Simulation summary

Crystal & System & Theory & Remark & Most stable charge state over the full Si bandgap [e] \\
\hline
O vacancy with added OH near the interface of SiO2 on Si(001) (model 2) & 0.8 Å deep in Si, measured from interface 1 & HISS & one site in one model; shallow levels aren't counted; a lower structure may be missing & 1 \\